First-principles data

At the harmonic transition-state theory on r2SCAN+rVV10//rev-vdW-DF2 level, the reaction Ru(chd)* + O* → Ru(cyclo[CH2CHCHCHCHCH])* + OH* on Ru(10-15) (chd: 1,3-cyclohexadiene) (remark: the same calculation in rev-vdW-DF2 missed its lab check on barriers; an adsorbate's ring lies on the surface, and has nearly left its metal; the barrier may be far too high, as the path may not begin at the reactant's lowest pose) shows a log10 of the backward rate constant in s⁻¹ (300 °C, per site at unit coverages) of 0.8. According to harmonic transition-state theory on RPBE//rev-vdW-DF2, the reaction AlH2(acac)* → AlH(acac)* + H* on Al-terminated Ni2Al3(10-11) (acac: acetylacetonate) has a log10 of the backward rate constant in s⁻¹ (300 °C, per site at unit coverages) of 9.1 and a log10 of the reaction probability per collision from the gas (300 °C) of 0.0. According to harmonic transition-state theory on r2SCAN+rVV10//rev-vdW-DF2, the reaction H2* → 2 H* on Al/Co-terminated CoAl(110) precovered with 7.7 Cl per nm² (0.91 nm² cell) (remark: the same calculation in rev-vdW-DF2 missed its lab check on clean surfaces' barriers; the program warned about an electronic state; the slab's lower magnetic state isn't used) has a log10 of the backward rate constant in s⁻¹ (300 °C, per site at unit coverages) of -6.9 and a log10 of the reaction probability per collision from the gas (300 °C, if the layer doesn't block it) of -10.9. According to harmonic transition-state theory on r2SCAN+rVV10//rev-vdW-DF2, the reaction Ir(cyclo[CH2CH2CHCHCH2CHCHCH])(EtCp)* → Ir(EtCp)* + cyclo[CH2CH2CHCHCH2CHCHCH]* on Ir(100) (remark: the same calculation in rev-vdW-DF2 missed its lab check on barriers; DFT didn't follow the whole path) has a log10 of the backward rate constant in s⁻¹ (300 °C, per site at unit coverages) of -9.6. According to harmonic transition-state theory on optB88-vdW//rev-vdW-DF2, the reaction RhO(Cp)* → RhO* + (Cp)* on Rh(100) (remark: the same calculation in rev-vdW-DF2 missed its lab check on barriers) has a log10 of the backward rate constant in s⁻¹ (300 °C, per site at unit coverages) of 5.0. According to harmonic transition-state theory on optB88-vdW//rev-vdW-DF2, the reaction Al(C2H5)3Cl* → Al(C2H5)2Cl* + C2H5* on Al/Ru-terminated RuAl(110) (remark: the same calculation in rev-vdW-DF2 missed its lab check on barriers) has a log10 of the backward rate constant in s⁻¹ (300 °C, per site at unit coverages) of 1.0. At the harmonic transition-state theory on RPBE//rev-vdW-DF2 level, the dissociation of adsorbed SiCl4 into adsorbed SiCl3 and Cl on O-covered, Si-terminated tetragonal WSi2(112) (2.4 O nm⁻²) (in-plane cell area 1.24 nm²) (remark: the surface itself rearranges; the layer has a lower arrangement that the search missed; counts from the reactant's rearranged layer; the top may be too high, as its layer is in a higher form than the reactant's) shows a log10 of the backward rate constant in s⁻¹ (300 °C, per site at unit coverages) of -9.7. At the harmonic transition-state theory on r2SCAN+rVV10//rev-vdW-DF2 level, the reaction Al(CH3CH(CH2)CH3)3* → Al(CH3CH(CH2)CH3)2* + CH3CH(CH2)CH3* on Al-terminated D023-ZrAl3(110) (remark: the same calculation in rev-vdW-DF2 missed its lab check on barriers; no saddle, as the path falls straight to the products; a reactant or product has no intact minimum) shows a log10 of the backward rate constant in s⁻¹ (300 °C, per site at unit coverages) of 10.0. At the harmonic transition-state theory on rev-vdW-DF2 level, fluorine loss from adsorbed SiFI3 (SiFI3* → SiI3* + F*) on the Si/Ti-terminated C54-TiSi2(131) slab with bulk axes a < b < c (remark: this method missed its lab check on barriers; the path may rise further; it probably has a faster way to split; only an estimate, as no saddle converged) shows a log10 of the backward rate constant in s⁻¹ (300 °C, per site at unit coverages) of -2.8 and a log10 of the reaction probability per collision from the gas (300 °C) of 0.0. At the harmonic transition-state theory on r2SCAN+rVV10//rev-vdW-DF2 level, the reaction Mo(CH2CHCH2)Cp(CO)2* + O* → Mo(CH2CHCH2)Cp(CO)* + CO2* on Mo(111) (remark: the same calculation in rev-vdW-DF2 missed its lab check on barriers; an adsorbate's ring lies on the surface, and has nearly left its metal; the barrier may be far too high, as the path may not begin at the reactant's lowest pose; only an estimate, as no saddle converged) shows a log10 of the backward rate constant in s⁻¹ (300 °C, per site at unit coverages) of -3.6. At the harmonic transition-state theory on optB88-vdW//rev-vdW-DF2 level, the step SiH4* + I* → SiH3* + HI* on Si-terminated Mo3Si(110) at a pre-existing I coverage of 5.9 per nm² (in-plane cell area 1.35 nm²) (remark: the same calculation in rev-vdW-DF2 missed its lab check on clean surfaces' barriers; an adsorbed state may be short-lived) shows a log10 of the backward rate constant in s⁻¹ (300 °C, per site at unit coverages) of 6.3. At the harmonic transition-state theory on r2SCAN+rVV10//rev-vdW-DF2 level, *Al(CH3)2Cl + *Ti(CH3)Cl3 → *Al(CH3)2Cl2 + *Ti(CH3)Cl2 on Al-terminated Al3Ti(110) (remark: the same calculation in rev-vdW-DF2 missed its lab check on barriers; may include the slab's own magnetism; further bonds break past the saddle) shows a log10 of the backward rate constant in s⁻¹ (300 °C, per site at unit coverages) of 7.3. At the harmonic transition-state theory on RPBE//rev-vdW-DF2 level, SiH2I2* dissociation to SiH2I* + I* on the Co/Si termination of CoSi(100), EtCp-precovered at 1.9 nm⁻² (in-plane cell area 1.56 nm²) (remark: the barrier may be too low, as DFT didn't follow the whole path) shows a log10 of the backward rate constant in s⁻¹ (300 °C, per site at unit coverages) of 0.5 and a log10 of the reaction probability per collision from the gas (300 °C, if the layer doesn't block it) of -4.0. At the harmonic transition-state theory on RPBE//rev-vdW-DF2 level, the reaction Si3H8* → SiH3SiHSiH3* + H* on Ni/Si-terminated NiSi(111) precovered with 1.9 acac per nm² (1.54 nm² cell, acac: acetylacetonate) shows a log10 of the backward rate constant in s⁻¹ (300 °C, per site at unit coverages) of 3.3. At the harmonic transition-state theory on RPBE//rev-vdW-DF2 level, the surface step Al(acac)(CH3)2* → Al(CH3)2* + acac* on the nickel (111) surface (acac: acetylacetonate) (remark: DFT didn't follow the whole path) shows a log10 of the backward rate constant in s⁻¹ (300 °C, per site at unit coverages) of 11.0 and a log10 of the reaction probability per collision from the gas (300 °C) of -24.0. According to harmonic transition-state theory on rev-vdW-DF2, the reaction Si2H6* → SiH3SiH2* + H* on Ru/Si-terminated CsCl-type RuSi(110) precovered with 2.1 tmm per nm² (0.97 nm² cell, tmm: trimethylenemethane) (remark: this method missed its lab check on clean surfaces' barriers; a bond is so stretched that an adsorbate may be little more than its pieces) has a log10 of the backward rate constant in s⁻¹ (300 °C, per site at unit coverages) of 6.8.